First-principles data

Formula	Symmetry	Case	Functional	Result
RhPd2Be2	I4/mmm	-	anisotropic Eliashberg theory in PBEsol	anisotropic Eliashberg Tc 0.1 K
TlF	P63/mmc	-	hybrid DFT (HSE06)	computed minimum direct band gap 3.92 eV
Nb5MoRhGa	Pmm2	-	DFT (PBE)	density 8.98 g/cm^3; energy of cohesion 6.42 eV atom⁻¹; Fermi-level density of states 1.32 per eV per atom
GaCrV2O6	R3, No. 146	start: HSE06	DFT (HSE06)	energy gap Eg of the HSE06 starting point for one-shot GW 2.62 eV
tetragonal LiYO2	-	-	r2SCAN, harmonic	lowest zone-center optical phonon frequency from r2SCAN (imaginary modes shown as negative) -56 cm^-1; ω_max(Γ) (r2SCAN, no LO-TO splitting) 511 cm^-1; lowest phonon frequency at cell-doubling wave vectors from r2SCAN (negative values denote imaginary modes) -70 cm^-1; softest unstable phonon frequency calculated with the r2SCAN functional (negative, or 0 if there is none) -80 cm^-1; phonon cutoff frequency from r2SCAN 697 cm^-1
CsRb4I5	Pmma	-	DFT (r2SCAN)	volume 62.0 Å³/atom
KYVO4	P4/nmm, No. 129	-	r2SCAN+U	density 4.30 g/cm^3
VCuZn2Ga2	P4/mmm, No. 123	-	DFT (r2SCAN)	shear modulus μ 64 GPa; tensile modulus 165 GPa